DFT results

clean NiAl(110) slab, surface Al atom (bonded to 6 Ni and 4 Al, and to Ni of the adsorbate; level with the adsorbate-free surface's top heavy atom; one of 2 alike) beside intact adsorbed Ni(CO)4, coverage 1.08 × 10¹⁴ cm⁻² by r²SCAN+rVV10 (remark: partly dissociated, with a bond stretched by over 18%; at best metastable, as a reacted form is lower) → min. Al-Ni bond distance 2.47 angstrom, maximum bond distance r_max(Al–Ni) 2.62 angstrom, d_min(Al–Al) 2.84 angstrom, length of the longest aluminum–aluminum bond 2.96 angstrom, d(Al–Ni_ads) 2.68 angstrom